crystal & symmetry & case & theory & remark & result & measured \\
\hline
Mn2PtNi5 & P4/mmm & neutral Pt vacancy, 32-atom cell, from the pure elements & MACE-MPA-0 (machine-learned potential) & - & ΔE_f 2.2 eV & - \\
IrLaSi3 & I4mm, no. 107 & neutral point defect Ir_La, 25 atoms/cell & DFT (r2SCAN) & - & DOS within ~0.4 eV of E_F 0.292 states/eV per atom & - \\
MoTaS3Te & P3m1, no. 156 & neutral point defect Ta_i, 24-atom simulation cell, with respect to the elemental phases & MACE-MPA-0 (machine-learned potential) & doubtful: it includes the strain energy of another functional's geometry & ΔE_f -0.2 eV & - \\
halite (sodium chloride) & - & (001) slab, film 5.6 angstroms in thickness & SCAN & - & CBM depth below vacuum 1.3 eV & NaCl (rock salt, Fm-3m): electron affinity = 0.5 eV (single crystal, from lowering of Na work function at Na colloids in NaCl, photoconductivity versus photoemission threshold) \\
CaPtGa & Pnma & (010) surface, 8.8 Å film & DFT (r2SCAN) & - & avg. NN distance r_NN 2.657 Å; slab thickness between the outermost nuclei 6.642 Å; shortest interatomic distance d_min 2.499 Å & - \\
Al3Na7O8 & P-1, no. 2 & neutral point defect V_Na (site 4 of 7), 36 atoms/cell & DFT (PBEsol) & - & calculated largest energy gap near the Fermi level 2.992 eV; calculated gap between the highest occupied and lowest unoccupied levels 0.000 eV & - \\
C54 titanium disilicide & Fddd, no. 70 & (001) slab, film 10.6 angstroms in thickness & DFT (PBE) & - & DOS within ~0.2 eV of E_F 0.582 states/eV per atom & - \\
ordered Al0.2In0.4Ga0.4P0.6As0.4 & Cm, no. 8 & - & DFT (PBE) & - & crystal density 4.414 g/cc; avg. NN distance r_NN 2.446 Å; length of lattice vector a 13.56 Å; b 4.074 Å; cell length c 9.988 Å; β (conventional cell) 119.4 degrees & - \\
InGaZnO4 & R3m & P substituting for O (next to 1 Ga and 3 In), 1 in 16 & DFT (PBE) & doubtful & total spin magnetic moment of the cell 1 μB & - \\
Ge2SiC & Cm, no. 8 & (010) slab, film 7.9 angstroms in thickness & DFT (r2SCAN) & - & workfunction 4.9 eV & - \\
ordered Hf0.5Ti0.5VO4 & Cmm2, no. 35 & neutral point defect Vac_V (site 2 of 2), 24-atom simulation cell, with respect to the elemental phases & DFT (PBEsol) & - & ΔE_f 6.6 eV & - \\
Ti2HfN3 & I4/mmm, no. 139 & - & DFT (PBEsol) & - & DOS within ~0.2 eV of E_F 0.360 states/eV per atom; G_Hill 181.7 GPa; isotropic Young's modulus in the Voigt–Reuss–Hill (VRH) scheme 449.3 GPa; C11 538.0 GPa; C12 221.6 GPa; C13 115.8 GPa & - \\
ordered In0.5Ga0.5Se & P3m1, no. 156 & two-dimensional structure, 4L & PBE+D3(BJ) & - & energy of cleavage 0.3 J/m^2 & - \\
lanthanum tantalate & C2/m, no. 12 & (001) slab, film 14.2 angstroms in thickness & DFT (PBEsol) & - & ionization energy 6.2 eV & - \\
Al2GaP3 & P3m1, no. 156 & (11-20) slab, film 9.7 angstroms in thickness & DFT (PBEsol) & - & surface energy γ 1.0 J/m^2 & - \\
ordered In0.5Ga0.5P0.5As0.5 & P3m1, no. 156 & (11-20) slab, film 6.1 angstroms in thickness & DFT (PBEsol) & - & CBM depth below vacuum 4.6 eV & - \\
zincblende Sn0.5Ge0.5 & - & - & PBE+D3(BJ) & doubtful & DOS within ~0.2 eV of E_F 0.042 states/eV per atom & - \\
Re & P63/mmc & (10-10) surface, 9.6 Å film & DFT (PBEsol) & - & workfunction 4.5 eV & Re (hcp, P63/mmc): work function = 5 eV (photoelectric) \\
Mo2VTiS8 & P-1, no. 2 & - & rVV10 & - & formation enthalpy -0.9 eV per atom & - \\
ordered Ba0.5Sr0.5TiO3 & Imm2, no. 44 & neutral point defect V_Ti, 30 atoms/cell & DFT (PBE) & - & total spin magnetic moment of the cell 4 μB; largest local spin magnetic moment μ_spin 0.391 μB & - \\
ordered Zn0.2Cd0.8S0.8Se0.2 & Cm, no. 8 & - & DFT (PBE) & - & volume per atom 26 Å^3/atom & - \\
ordered Sn0.5Si0.5O2 & Pmn2_1, no. 31 & - & DFT (PBEsol) & - & crystal density 5.859 g/cc; avg. NN distance r_NN 1.861 Å; length of lattice vector a 2.963 Å; b 9.105 Å; cell length c 4.429 Å; average nearest-neighbor distance around Sn (CN = 6) 2.036 Å & - \\
WSeTe & - & sheet & DFT (PBE) & doubtful & CBM depth below vacuum 4.0 eV & - \\
TiNbO4 & Cmmm & (100) surface, 6.6 Å film & DFT (PBEsol) & - & workfunction 4.7 eV & - \\